Q: What does PET-OMAD-S (machine-learned potential) give for the (100) surface of Ru4Ir5 (space group I4/mmm) (8.1 Å film)?
A: The surface energy γ is 3.2 J/m^2.

Task: estimate the HSE06 result for the (010) surface of In4AsSb3 (space group C2/m) (10.4 Å film) (remark: doubtful: it includes the strain energy of another functional's geometry).
Answer: surface energy γ 0.4 J/m^2

Q: What does HSE06 give for the (110) surface of La4YGa5 (space group P4/mmm) (10.3 Å film) (remark: doubtful: it includes the strain energy of another functional's geometry)?
A: The surface energy γ is 0.9 J/m^2.

Task: estimate the PET-MAD-S 1.6 (machine-learned potential) result for the (110) surface of ZrTi2Ru3 (space group P4/mmm) (4.4 Å film).
Answer: surface energy γ 2.4 J/m^2

Q: What does r2SCAN give for the (100) surface of Al5P4Sb (space group I-4) (4.4 Å film)?
A: The surface energy γ is 1.2 J/m^2.

Task: estimate the MS-B86bl result for the (010) surface of InGa3AlP5 (space group Cm) (7.8 Å film) (remark: doubtful: it includes the strain energy of another functional's geometry).
Answer: surface energy γ 0.7 J/m^2

Q: What does PBEsol give for the (100) surface of MgHg2S3 (space group Cmc21) (6.1 Å film)?
A: The surface energy γ is 0.3 J/m^2.

Q: What does r2SCAN give for the (010) surface of Pt5Ni (space group Cmmm) (5.8 Å film)?
A: The surface energy γ is 1.9 J/m^2.